α-quartz silicon(IV) oxide in #154, (F_O–F_O) defect complex, charge 0, C1 symmetry, local vibrational mode: the only one, mainly a stretch of Si-F, in a phonon gap by RPBE at r²SCAN's lattice (remark: its lab check passed, but had no case like this; the structure may be metastable in r2SCAN) → harmonic wavenumber 914 cm-1